Calculated properties

Compound  Symmetry  Theory  Total magnetic moment per atom [μ_B/atom]
potassium nickel trichloride  No. 62  r2SCAN+U+rVV10  0.0